{"formula": "Li₂Ni(CO₃)₂", "sg": "#14", "xc": "r²SCAN+U", "heat of formation [eV/atom]": -1.77}
{"formula": "Sc₄Pd₂AgGa intermetallic", "sg": "#166", "xc": "r²SCAN", "EFG V_zz (Pd) [×10²¹ V/m²]": -0.68, "electric field gradient asymmetry η at the palladium nucleus": 0.00, "size of the Pd NMR quadrupolar coupling C_Q [MHz]": 10.8, "Pd NQR frequency ν_NQR (highest line) [MHz]": 3.25, "EFG V_zz (Ag) [×10²¹ V/m²]": -1.38, "electric field gradient asymmetry η at the silver nucleus": 0.00}
{"formula": "Zr2FeAu", "sg": "P4/mmm", "xc": "r²SCAN", "worst-axis ρ_0λ [×10⁻¹⁶ Ω m²]": 22.6}
{"formula": "MnGeO₂Br", "sg": "#11", "xc": "r²SCAN+U+rVV10", "net magnetization [μB per atom]": 0.00}
{"formula": "Mn₄Zn₂CN", "sg": "#164", "xc": "r²SCAN", "V/N [Å3/atom]": 11.6}
{"formula": "HoYSe₂Br₂", "sg": "#25", "xc": "r²SCAN+rVV10", "m_e*[100] [m_e]": 0.76, "m_e*[001] [m_e]": 1.1, "electron m* (∥ b) [m_e]": 1.4}
{"formula": "cesium tungsten chloride (Cs₆WCl₁₂)", "sg": "#148", "xc": "r²SCAN+rVV10", "EFG V_zz (Cs) [×10²¹ V/m²]": -6.30, "electric field gradient asymmetry η at the cesium nucleus": 0.19, "size of the Cs NMR quadrupolar coupling C_Q [MHz]": 0.522, "Cs NQR frequency ν_NQR (highest line) [MHz]": 0.112, "EFG V_zz (W) [×10²¹ V/m²]": 0.049, "electric field gradient asymmetry η at the tungsten nucleus": 0.00}
{"formula": "C₆H₁₂BO₄N₂Br", "sg": "#1", "xc": "r²SCAN+rVV10", "m* of holes at 11° from the a-axis [m_e]": 25, "hole mass along an axis tilted 26° from [110] [m_e]": 38}